Simulation summary

an adlayer of MeCp on Si-terminated ZrSi2(021) (axes c < a < b), 1.53 nm² cell by RPBE//rev-vdW-DF2 (remark: not checked against measurements) => mean formation energy per adsorbate (0.7 per nm², against CH4(g) and H2(g)) 7.20 eV, mean formation energy per adsorbate (1.3 per nm², against CH4(g) and H2(g)) 7.24 eV, mean formation energy per adsorbate (2.0 per nm², against CH4(g) and H2(g)) 7.38 eV, mean formation energy per adsorbate (2.6 per nm², against CH4(g) and H2(g)) 7.57 eV, mean formation energy per adsorbate (3.3 per nm², against CH4(g) and H2(g)) 7.76 eV, mean formation energy per adsorbate (3.9 per nm², against CH4(g) and H2(g)) 7.94 eV
Al(CH3)Cl adsorbed on the Rh(111) surface by rev-vdW-DF2 (remark: some starts fell apart, so it may be short-lived) => net Bader charge on the adsorbate 0.75 e, work function change on adsorption (one adsorbate per 1.01 nm²) -0.17 eV, highest harmonic wavenumber of the adsorbate 3028 cm-1
V_O with 2 added H near the a-HfO2/a-InGaZn4O7 interface, 0.2 Å into the amorphous HfO2 from interface 1 by HISS (remark: one site in one model; shallow levels aren't counted; the passivant doesn't stay bonded at the defect; the defect moves or rebonds away from this site) => stable charge across the gap of amorphous InGaZn4O7 4 e
(21-31) TB in TiB2 (AlB2 structure) by PBEsol + Landauer transport (remark: the same calculation in r2SCAN missed its lab check on pure metals' clean boundaries; its magnetic state is unsure) => specific resistance 4.76 fΩ m², mean electron reflection probability 61.9 %, Landauer conductance per area 0.1302 ×10¹⁵ S/m²
AlNi (Pm-3m, cubic), unsupported 0.72-nm-thick nanosheet with (100) faces, made, 5 atomic layers, both faces Al-terminated, with 6.1 F atoms/nm² adsorbed in an ordered layer on the top face, 300 K, current along [011] by PBEsol on rescaled r2SCAN geometries (remark: not checked against measurements) => ballistic conductance per width (Fermi level shifted by -0.2 eV) 9.13 G₀/nm, ballistic conductance per width (Fermi level shifted by -0.1 eV) 8.15 G₀/nm, ballistic conductance per width (Fermi level shifted by +0.1 eV) 9.22 G₀/nm, ballistic conductance per width (Fermi level shifted by +0.2 eV) 9.44 G₀/nm
beta-N4Si3, point defect Fe(Si) by r2SCAN with HSE06 band edges (remark: such peaks were too low in GaN; this method missed its lab check on levels) => emission peak if radiative (hole capture at charge -2) 3.48 eV
Si2Cl6 on the unhydroxylated, clean rutile SnO2(110) slab, coverage 0.78 per nm², intact by r2SCAN+rVV10 (remark: at best metastable, as a reacted form is lower in r2SCAN+rVV10; some Bader basins are ill defined) => net Bader charge on the adsorbate 0.12 e
gaseous ScBr(NH2), name: amidobromoscandium by ωB97M-V//ωB97X-D3(BJ) (remark: not checked against measurements) => adiabatic electron affinity 1.06 eV
neutral Kr atom interacting with a neutral Sb atom in vacuum, lowest electronic state found, spin-unrestricted by scalar-relativistic PBE0 (remark: unlike r2SCAN's) => net number of unpaired spins (0.4 Å apart) 1, net number of unpaired spins (0.5 Å apart) 3
HfO2(-111) in the monoclinic phase, hydroxylated, with 2.3 atop and 2.3 bridge-site OH per nm² and 4.6 OH per nm² exchanged for F, reaction OH(surface) + HF(g) → F(surface) + H2O(g), 1.31 nm² cell by rev-vdW-DF2//r2SCAN+rVV10 (remark: not checked against measurements) => mean reaction energy (from zero up to this coverage) -0.39 eV, mean reaction energy (from 3.1 per nm² up to this coverage) -0.31 eV
substoichiometric polar Pca2_1 HfO2 with uncompensated oxygen vacancies occupying 3.12% of the O sublattice, stress-free, Hf32O62 cell, uniform polarization reversal through the tetragonal structure by r2SCAN+rVV10 (remark: not checked against measurements) => switching barrier 80.4 meV per formula unit, energy of the reversed state relative to the start, with the dopants left in place 0.0 meV per formula unit, spontaneous polarization (half the charge switched along c) 55.3 μC/cm²
neutral V atom interacting with a neutral Fe atom in vacuum, lowest electronic state found, relative to the separate atoms by scalar-relativistic Hartree-Fock (remark: not checked against measurements) => interaction energy (0.2 Å apart) 11061.6 eV, interaction energy (0.25 Å apart) 6743.3 eV, interaction energy (0.3 Å apart) 4311.7 eV, interaction energy (0.35 Å apart) 2900.0 eV, interaction energy (0.4 Å apart) 2046.9 eV, interaction energy (0.45 Å apart) 1494.0 eV
(Mg, Hf) co-doped layered hexagonal AlN with 25% Mg and 25% Hf on the cation sites, layers held flat, stress-free, one quasi-random Al24Mg12Hf12N48 cell by DFT (LDA) (remark: not checked against measurements) => lattice constant a 3.462 Å, lattice constant c 4.279 Å
bare W(110), reaction [I]* + Hf(NMe2)4 → NMe2* + [I]Hf(NMe2)3 (Hf(NMe2)4 = tetrakis(dimethylamido)hafnium) at a full inhibitor layer of iodoethane (bound by EtI → C2H4* + I* + ½ H2; 2.7 per nm²), less one molecule per cell,, 1.48 nm² cell, gas at 10 Pa by transition-state theory on r2SCAN+rVV10 (remark: not checked against measurements; from a constrained structure, not a true saddle; the reference layer relaxed to a lower form; with estimated vibrations) => log10 of the net rate per site in s⁻¹, ignoring competing reactions (150 °C) -3.6, log10 of the net rate per site in s⁻¹, ignoring competing reactions (250 °C) -4.2, log10 of the net rate per site in s⁻¹, ignoring competing reactions (350 °C) -4.6
gas-phase dissociative electron attachment e⁻ + GaMe2(O2CH) → GaMe(O2CH)⁻ + CH3 by r2SCAN-D4//ωB97X-D3(BJ) (remark: not checked against measurements) => thermochemical threshold energy at 0 K 1.56 eV
bare TiN(100), bis(ethylbenzene)molybdenum adsorbed on a full inhibitor layer of butanal (bound by butanal → C4H7O* + ½ H2; 5.6 per nm²), 1.78 nm² cell, gas at 10 Pa by transition-state theory on rev-vdW-DF2//r2SCAN+rVV10 (remark: not checked against measurements; its electronic state is in doubt; with estimated vibrations) => log10 of the equilibrium fractional coverage by the intact molecule, ignoring reactions (250 °C) -9.9